Calculated properties

Al3GaW3Ge2 (C2) was studied in N12, where its DOS within ~0.4 eV of EF equals 0.359 states/eV per atom. FeMnSr2O6 (P4/mmm) was studied in HSE, where its DOS within ~0.4 eV of EF equals 0.061 states/eV per atom, its DOS spin polarization near EF equals 87.98 % and its largest atomic spin magnetic moment equals 3.585 μ_B. A Sb_{Si} center in Mg2Si (magnesium silicide) (Pnma) (1 in every 16 substituted) was studied in r²SCAN+SOC, where its DOS within ~0.4 eV of EF equals 0.151 states/eV per atom. Within HSE, ordered Ga0.7Al0.3 (P-1) is found to have a DOS within ~0.4 eV of EF of 0.343 states/eV per atom. Within TM, LaYRh4Si4 (Cmmm) is found to have a DOS within ~0.4 eV of EF of 0.468 states/eV per atom. Within DFT-LDA, a neutral Ag_{Cu} center in Cu2Ag (I4/mmm) (27 atoms/cell) is found to have a DOS within ~0.4 eV of EF of 0.276 states/eV per atom. Within GGA-PBEsol, Ti substituting for Zr in ZrTaCo4 (F-43m) (1 in 4) is found to have a DOS within ~0.4 eV of EF of 1.345 states/eV per atom, a DOS spin polarization near EF of -14.00 %, a total magnetization of the cell of 5.796 μ_B and a largest atomic spin magnetic moment of 0.452 μ_B. TaPt2S2Se4 (Cm) was studied in HSE06+D3(BJ), where its DOS within ~0.4 eV of EF equals 0.311 states/eV per atom.